Simulation summary

ordered Hf₀.₅Zr₀.₅O₂ (P1̄), lanthanum on the zirconium site, ordered phase of the alloy | hybrid DFT (HSE06) | La off-site displacement, q = +1 0.15 Å